DFT results

r2SCAN shifted to the HSE06 gap run on K9Sm3Si12O32F2 (P-1, no. 2) finished: zero-frequency electronic refractive index = 1.55, high-frequency dielectric constant = 2.41, n at 589 nm = 1.56, zero-frequency electronic birefringence Δn(0) = 0.012, optical birefringence at 589 nm = 0.012, Abbe number V_d = 70
r²SCAN run on Sc4Co3Pt (Pmmm, no. 47) finished: unscreened Drude plasma energy = 4.70 eV, minimum Drude plasma frequency over polarization directions = 4.37 eV, lowest plasmon energy ħω_pl = 13.74 eV, opaque-surface solar absorptance α_sol = 49 %, light transmittance τ_v of a 10 nm layer = 28 %, width of the hyperbolic region = 0.00 eV
r²SCAN run on Ba2TeO5 (C2/c, no. 15) finished: theoretical energy band gap = 3.28 eV
r2SCAN+U run on BaCa2VF8 (P2/m, no. 10) finished: electron DOS effective mass = 0.37 m0, 300 K effective density of conduction-band states N_C = 5.5e+18 per cm³, energy offset of the next same-spin conduction band = 0.59 eV, energy separation to the opposite-spin conduction band minimum = 0.13 eV, hole effective mass = 8.4 m0, hole density-of-states effective mass = 8.4 m0
r2SCAN+rVV10 run on K3SbI6 (P2_1/c, no. 14) finished: NN Sb–I separation = 3.03 Å, NN K–I separation = 3.41 Å
r2SCAN+rVV10 run on Y4As3Te (Pmmm, no. 47) finished: mean atomic volume = 25.5 Å3/atom
r2SCAN+U run on CuCo2(PO4)2 (P-1) finished: hole effective mass at 14 degrees from the crystallographic a direction = 1.5 m0, hole eff. mass (16° from [1−10]) = 4.3 m0
r²SCAN run on Ca3Cu8Ag (R3m, no. 160) finished: plasma energy = 4.08 eV, root-mean-square Fermi velocity = 4.47 ×10⁵ m/s, ρλ = 15.2 ×10⁻¹⁶ Ω m², plasma frequency along the direction where it is lowest = 3.89 eV, maximum Drude plasma frequency = 4.44 eV, product of resistivity and electron mean free path along the most favourable axis = 13.8 ×10⁻¹⁶ Ω m²
r2SCAN+rVV10 run on Cs3AuI2 (Immm, no. 71) finished: formation energy per atom = -1.24 eV atom⁻¹
r²SCAN run on Zr6Sn2C (Fm-3m) finished: Fermi-level DOS projected onto Zr 4d orbitals (per eV per Zr atom) = 0.46, Fermi-level DOS projected onto Sn 5s orbitals (per eV per Sn atom) = 0.001, Fermi-level DOS projected onto Sn 5p orbitals (per eV per Sn atom) = 0.017, Fermi-level DOS projected onto C 2p orbitals (per eV per C atom) = 0.073
r2SCAN+U shifted to the HSE06 gap run on MnP4O11 (P2_1/c, no. 14) finished: direct optical absorption onset E_onset at 1 μm⁻¹ = 6.33 eV, theoretical E_onset − E_g = 1.05 eV, direct optical absorption onset E_onset at 10 μm⁻¹ = 8.56 eV, direct absorption coefficient at 589 nm = 0.00 per μm, theoretical maximum power conversion efficiency of a 0.5 μm thick solar cell from direct absorption = 0.0 %
r²SCAN run on VBeH (Cmcm) finished: optical absorption per unit volume of a small spherical particle in water between 400 and 700 nm = 15 μm²/μm³, optical absorption per unit volume of a small spherical particle in water between 700 and 1350 nm = 4.3 μm²/μm³
r2SCAN+rVV10 run on K2ZnI2Br2 (Ama2, no. 40) finished: potassium 3p occupation number per atom = 6.0, mean energy of the filled potassium 3p states measured from the valence band edge = -12.35 eV, zinc 3d occupation number per atom = 10, mean energy of the filled zinc 3d states measured from the valence band edge = -5.54 eV, iodine 5p occupation number per atom = 5.6, mean energy of the filled iodine 5p states measured from the valence band edge = -0.80 eV
r²SCAN run on Ti3Ni2Ru (P4/mmm) finished: R(450 nm) = 51 %, R(550 nm) = 45 %, R(633 nm) = 44 %, R(650 nm) = 45 %
r²SCAN run on YNi4Cu (Cmmm) finished: elastic stiffness constant C44 = 61.6 GPa, elastic stiffness constant C55 = 81.2 GPa, elastic stiffness constant C66 = 62.9 GPa
r2SCAN+rVV10 run on Ta3WSe8 (Cm, no. 8) finished: net spin magnetisation including spin-orbit coupling = 0.87 μB per formula unit
r2SCAN+U+rVV10 run on CaMn3Cl8 (R-3m, no. 166) finished: Bader volume averaged over Ca sites = 12.6 Å^3, Bader volume averaged over Mn sites = 11.5 Å^3, Bader volume averaged over Cl sites = 29.9 Å^3
r2SCAN+U+rVV10 run on Cs2CaMnCl6 (Fm-3m) finished: mean Bader effective charge Q_B of Cs = 0.88 e, mean Bader effective charge Q_B of Ca = 1.58 e, mean Bader effective charge Q_B of Mn = 1.48 e, mean Bader effective charge Q_B of Cl = -0.80 e
HSE run on Cd3GeSe2F6 (C2/m) finished: theoretical smallest direct gap = 3.13 eV, theoretical E_gap with SO coupling = 3.02 eV
HSE run on InSbO4 (I41md) finished: theoretical energy band gap = 2.21 eV
r²SCAN run on RhIr2InB (P4/mmm, no. 123) finished: L* value = 80, CIELAB a* = -2, CIE b* = 5, CIE 1976 a,b chroma = 5
r²SCAN run on HfTiCoIr (F-43m, no. 216) finished: mean Bader effective charge Q_B of Hf = 1.62 e, mean Bader effective charge Q_B of Ti = 1.45 e, mean Bader effective charge Q_B of Co = -0.66 e, mean Bader effective charge Q_B of Ir = -2.42 e
r²SCAN run on Pd9InSb2 (P4/mmm, no. 123) finished: Fermi-level DOS projected onto Pd 4d orbitals (per eV per Pd atom) = 0.24, Fermi-level DOS projected onto In 5s orbitals (per eV per In atom) = 0.027, Fermi-level DOS projected onto In 5p orbitals (per eV per In atom) = 0.15, Fermi-level DOS projected onto Sb 5s orbitals (per eV per Sb atom) = 0.029, Fermi-level DOS projected onto Sb 5p orbitals (per eV per Sb atom) = 0.50
r2SCAN shifted to the HSE06 gap run on PaMnH6 (R-3m, no. 166) finished: refractive index for 589 nm light polarised normal to the c axis = 4.77, n_c(589 nm) = 4.82